| Crystal | Space group | Case | Theory | Remark | Result |
|---|---|---|---|---|---|
| Mn4CuAl5 | P4/mmm | neutral Al-on-Mn antisite (site 2 of 2), 40-atom cell, from the pure elements | N12 | doubtful: it includes the strain energy of another functional's geometry | defect formation enthalpy ΔHf 0.29 eV |
| Sc3In3Ga2N8 | C2/m | neutral In vacancy (site 2 of 2), 48-atom cell, from the pure elements | DFT (r2SCAN) | - | defect formation enthalpy ΔHf 4.33 eV |
| Zr4RuPd | P4/mmm | neutral vacant Ru site, 24-atom simulation cell | DFT (r2SCAN) | - | DOS near EF (about ±0.4 eV) 0.758 states/eV per atom |
| K3ZnF6 | I4/m | Cs dopant on a K site (8-fold site), 1 of 9 replaced | DFT (r2SCAN) | - | DOS near EF (about ±0.4 eV) 0.574 states/eV per atom |
| rock-salt MgSe | Fm-3m | Mn dopant on a Mg site, 1 of 27 replaced | hybrid DFT (HSE06) | - | energy of substitution 0.78 eV |
| Cd3Hg2Te5 | Imm2 | (100) surface, 9.2 Å film | DFT (r2SCAN) | - | E_vac − E_VBM 5.37 eV |
| PdAu3 | P63/mmc | (10-10) surface, thickness t = 9.8 Å | hybrid DFT (HSE06) | - | DOS near EF (about ±0.2 eV) 0.246 states/eV per atom |
| Hf5Mo5Ge6 | P321 | neutral vacant Hf site (15-fold site), 32-atom simulation cell | DFT (r2SCAN) | - | DOS near EF (about ±0.4 eV) 0.558 states/eV per atom |
| HfTiNi2 | R-3m | (11-20) surface, thickness t = 6.2 Å | DFT (r2SCAN) | - | work function 3.98 eV |
| Cu3Au-type Pt3In | - | Mo dopant on an In site, 1 of 8 replaced | hybrid DFT (HSE06) | - | DOS near EF (about ±0.4 eV) 0.460 states/eV per atom |
| Ti2MoAlC2 | P63mc | In dopant on an Al site, 1 of 8 replaced | HSE12 | - | DOS near EF (about ±0.4 eV) 0.233 states/eV per atom |
| φ-AgIn2 | - | Co dopant on an Ag site, 1 of 8 replaced | hybrid DFT (HSE06) | - | energy of substitution 1.16 eV |